According to DFT (PBEsol), Ti4Ag7Au (space group I4mm) (remark: doubtful: the cell and its end members may not have kept one structure) has a mixing energy relative to TiAg2 and TiAu2 in the P4/nmm structure of 17.30 meV per atom.